Simulation summary

- Ti3Pt2PdGa2Al in Amm2: DFT (LDA) (remark: doubtful: the average over energy may be far from the value at the Fermi level itself, and can even change the other way) density of states within about 0.2 eV of the Fermi level 0.649 states/eV per atom
- 3R-molybdenum(IV) selenide: r2SCAN+rVV10 volume 20.6 Å³/atom
- Ni3Sn in Pm-3m, keeping the Ni3Ga lattice: DFT-r2SCAN (remark: without LO-TO splitting) highest zone-center phonon 340 cm-1
- ordered Sc0.625Al0.375N in R-3m: DFT-PBEsol hole mass (harmonic mean over directions) 0.449 m_e, shear modulus (Hill average) 157.8 GPa, Young's modulus (Hill average) 384.4 GPa, elastic constant C11 456.6 GPa, elastic constant C12 125.7 GPa
- Tl2SiCl6 in Fm-3m: DFT (LDA) formation energy -1.27 eV/atom
- SrSnTeO6 in P312: DFT-r2SCAN electron effective mass 0.43 m_e
- Sb3AlPAs3 in R3m: DFT-PBEsol formation energy 0.11 eV/atom
- Sr2CaPbTe4 in P2/m, uniaxially strained by +0.5% along [001]: DFT-r2SCAN static dielectric constant 17.5
- ordered GaP0.8As0.2 in R3m: DFT-HSE06 formation energy -0.50 eV/atom
- Ga2AsSb in P3m1, at 4 GPa: GAM volume 26.1 Å³/atom
- Na2Ga2OSe3 in C2, uniaxially strained by +0.5% along [010]: DFT-HSE06 computed smallest direct gap 3.006 eV
- Rh3Sb in I4/mmm: vdW-DF-cx volume 15.0 Å³/atom
- Cd6SnO8 in Fm-3m: DFT-r2SCAN electron effective mass 0.19 m_e
- CoPt8 in I4/mmm, +1.5% (001) biaxial strain: DFT-PBEsol magnetic moment 0.45 μB/atom
- TaCo2Ga in Fm-3m, -1.2% (001) biaxial strain: DFT-r2SCAN lowest optical phonon at the zone centre (negative if imaginary) 182.6 cm⁻¹
- ordered Sn0.25Si0.75 in Cm, biaxially strained by +3% in the (001) plane, cell otherwise fixed: r2SCANh computed band gap 1.01 eV
- Nb2W3Mo4 in P-3m1: optB88-vdW (remark: doubtful: it includes the strain energy of another functional's geometry) formation energy -0.08 eV/atom
- Nb2CoSi2 in Immm: DFT-HSE06 density of states within about 0.2 eV of the Fermi level 0.436 states/eV per atom, shear modulus (Hill average) 145.4 GPa, Young's modulus (Hill average) 360.2 GPa, Poisson's ratio (Hill average) 0.239, longitudinal speed of sound in a polycrystal 7.663 km/s, transverse speed of sound in a polycrystal 4.488 km/s
- Cr6PdPtN2 in Fm-3m, shear strain of +6.75% between the [001] and [110] directions: DFT-PBEsol (remark: doubtful: two programs disagree under PBEsol) density of states within about 0.2 eV of the Fermi level 1.040 states/eV per atom, largest spin moment on one atom 1.272 μB, energy relative to the unstrained cell 3.160 meV/atom
- TaNbSiC3 in P3m1: RPA@PBEsol (remark: doubtful: it includes the strain energy of another functional's geometry) formation energy 0.07 eV/atom
- MnCoRuSn in Pmmm: DFT-r2SCAN magnetic moment 1.15 μB/atom
- Mg2Si3GeO10 in P-1: DFT-r2SCAN static dielectric constant 8.4
- AlIn3NP3 in Cm: DFT-r2SCAN lowest optical phonon at the zone centre (negative if imaginary) 57.31 cm⁻¹
- Nb4GeSiN2 in P-6m2: DFT-r2SCAN volume 13.9 Å³/atom
- TiW5Sb2 in P-4m2: DFT-HSE06 lowest optical phonon at the zone centre (negative if imaginary) 93.21 cm⁻¹
- ScCu2GaO4 in P-3m1, +0.75% (0001) biaxial strain: DFT-r2SCAN volume 12.0 Å³/atom
- AgSnF6 in P-1, +3% (001) biaxial strain: DFT (LDA) (remark: doubtful) energy relative to the unstrained cell 3.061 meV/atom, mean in-plane stress, positive in tension 1.133 GPa
- 15R-carborundum, uniaxially strained by +0.8% along [11-20]: DFT-HSE06 (remark: without LO-TO splitting) highest zone-center phonon 957 cm-1 [measured: unstrained SiC (15R, R3m): highest zone-centre phonon 965 cm⁻¹ (Raman)]
- GaSb in C2/m: DFT-r2SCAN lattice constant a 7.525 Å, lattice constant b 4.344 Å, lattice constant c 7.545 Å, density 5.468 g/cm³, mean distance to the nearest neighbour 2.565 Å, mean distance from Sb to its 4 nearest neighbours 2.709 Å [measured: GaSb (F-43m): density 5.6137 g/cm³ (single crystal, 298 K)]
- Hf2Ti2CN3 in P3m1: SevenNet-l3i5 (machine-learned potential) formation energy -1.44 eV/atom
- CsRbGeBr2Cl2 in I4mm: DFT-HSE06 highest zone-centre vibration of the computed cell 207.8 cm⁻¹
- Ga4Al2As5P in Cm: DFT-r2SCAN formation energy -0.51 eV/atom